Calculated properties

We ran r²SCAN on the Mo-O pair (Mo_In–O_i) in bixbyite indium sesquioxide (#206) (q = 0, point group C1) and found that its oxygen–molybdenum bond distance in the defect center is 1.817 Å and its net spin magnetic moment is 1 μ_B.
When an O atom (in Cl3MoO; bonded to Mo) of the adsorbed product of the step MoOCl4 → MoOCl3* + Cl* on clean Rh(111) surface (surface coverage 1.01 nm⁻²) is calculated with r²SCAN+rVV10 (remark: the product may have lower forms), the O–Mo bond length is 1.68 Å and the height relative to the topmost heavy atom of the surface before adsorption is 3.1 Å.
We ran r²SCAN+rVV10 on an O atom (bonded to Mo, and to 2 Cu of the surface) of intact adsorbed MoO2Cl2 on clean Cu(100) surface (surface coverage 0.99 nm⁻²) (remark: at best metastable, as a reacted form is lower) and found that its O–Mo bond length is 1.78 Å, its distance from O to the nearest surface Cu atom is 2.05 Å, its longest O–Cu bond length to the surface is 2.09 Å and its height relative to the topmost heavy atom of the surface before adsorption is 1.7 Å.
When an O atom (in ClMoO2; bonded to Mo, and to Si of the surface; one of 2 alike) of reacted MoO2Cl2 (split into ClMoO2 (on Si) and Cl (on Si)) on bare Si(111), with adatoms and rest atoms (2×2) (coverage 0.65 per nm²) is calculated with r²SCAN+rVV10 (remark: the real surface's full reconstruction is left out; other products may be lower), the O–Mo bond length is 1.91 Å, the O(adsorbate)-Si(surface) bond distance is 1.70 Å and the height relative to the topmost heavy atom of the surface before adsorption is 0.4 Å.
When an O atom (bonded to Mo, and to Zn of the surface; one of 2 alike) of intact adsorbed MoO2Cl2 on bare zinc-blende ZnS(110) (surface coverage 0.82 nm⁻²) is calculated with r²SCAN+rVV10, the O–Mo bond length is 1.71 Å, the O(adsorbate)-Zn(surface) bond distance is 2.18 Å and the height relative to the topmost heavy atom of the surface before adsorption is 1.1 Å.
When an O atom (in Cl2MoO2; bonded to Mo) of reacted MoO2Cl2 (turned into Cl2FMoO2 (with F from the slab, on F and Ga)) on GaN(10-10), with one F on each top Ga and one H on each top N (surface coverage 1.01 nm⁻²) is calculated with r²SCAN+rVV10 (remark: other products may be lower), the O–Mo bond length is 1.65 Å and the height relative to the topmost heavy atom of the surface before adsorption is 2.8 Å.